First-principles data

With SevenNet-0 (machine-learned potential), we obtain for Mo$_3$Cr in Immm, No. 71 (+1% biaxial strain parallel to (001)) (remark: doubtful: it relaxed to a cell whose proportions differ from the given one's by over 8%; without LO-TO splitting) a highest-frequency Γ mode without LO–TO splitting of 226 1/cm.
With r2SCAN+SOC, we obtain for ordered Hg$_{0.25}$Mg$_{0.75}$S$_{0.5}$Te$_{0.5}$ in P3m1, No. 156 an average volume per atom of 28.3 A^3/atom.
With EAM (force field), we obtain for beta1-Cu$_3$Al in Fm$\bar{3}$m, No. 225 (+1% biaxial strain parallel to (111)) a frequency of the lowest Γ-point optical mode (negative values denote imaginary frequencies) of 152.5 1/cm.
Calculations on TiAuGa in F$\bar{4}$3m, No. 216 with PET-OMAD-S (machine-learned potential) yield a B$_0$ of 127 GPa.